Computed values

CdIn3GeN5 in C2221 by r2SCAN meta-GGA -> average volume per atom 14.6 Å³/atom
P63/mmc AgAlO2(10-10) on I-42d AgAlTe2(110) by r²SCAN+rVV10 with HSE06 band edges -> valence band offset of AgAlO₂ with respect to AgAlTe₂ -1.68 eV, conduction band offset of AgAlO₂ with respect to AgAlTe₂ -0.766 eV